AlMe3 adsorbed on β-Si3N4(0001) with 6.0 Cl and 6.0 NH per nm², not dissociated, surface concentration 0.67E14 cm-2 by rev-vdW-DF2//r²SCAN+rVV10 (remark: not checked against measurements; counts from the monomer, though the vapour can be largely dimers; at best metastable, as a reacted form is lower in r2SCAN+rVV10) => binding energy to the surface (negative if bound) -0.35 eV
I-precovered Mo(110) (5.3 I per nm²) with adsorbed MoBr4, 1.12 nm² surface supercell by r²SCAN+rVV10//rev-vdW-DF2 (remark: the same calculation in rev-vdW-DF2 missed its lab check on clean surfaces; the layer rearranges into a higher form than its reference, and a lower one may exist) => ΔE_ads (negative for stable adsorption) -3.27 eV